DFT results

Calculations on a neutral Te monovacancy (V_Te) in Ac2PtTe in P6_3/mmc (tellurium chemical potential at its upper limit) with r2SCAN+rVV10 yield a formation energy of 3.86 eV.
Calculations on NPdTi2 in P6_3/mmc with r2SCAN yield a volume of 12.7 Å³ per atom.
With r2SCAN, we obtain for NiRhY2 in Amm2 a magnetic moment of 0.00 μB per atom.
With r2SCAN+rVV10, we obtain for Te3Tl2Zr (001) in P2_1/m an ionization energy of 4.02 eV.
With r2SCAN+U, we obtain for Rb2O2 in Immm (no spin) a volume of 22.1 Å³ per atom.
With r2SCAN, we obtain for CrN48W7Zr24 in Cm a shear modulus of 81 GPa and a Young's modulus of 213 GPa.
With r2SCAN+rVV10, we obtain for IrMoTi2 (210) in Fm-3m a work function of 4.09 eV.
Calculations on Al2B2CoMn2 (131) in Cmmm with r2SCAN yield a work function of 4.54 eV.